Q: What does WC give for CuSbTe2 (Cmmm) (remark: doubtful)?
A: The average band velocity magnitude at EF is 7.167 10⁵ m/s.